DFT results

B1 CaO with 2 substitutional Ba on the Ca sublattice per 16-formula-unit supercell, one quasi-random cell, stress-free, space group Fmmm
functional: r2SCAN+rVV10
remark: not checked against measurements
effective coordination number of Ca: 5.9
largest Ca displacement magnitude u_max from ideal positions: 0.09 Å
largest O displacement magnitude u_max from ideal positions: 0.24 Å